DFT results

At the GGA-PBEsol level, ordered In0.5Al0.5 in Cmcm shows a calculated E_gap of 0.0 eV. According to HSE06 hybrid DFT, SrZn2O3 in Cmmm has a calculated E_gap of 1.8 eV. According to PBEsol+DMFT, TiHgSe2 in R3m (on the lattice of ZrHgSe2) has a calculated E_gap of 0.0 eV. At the r2SCAN meta-GGA level, ordered Si2.5Ge0.5C2 in Cm shows a calculated E_gap of 0.0 eV.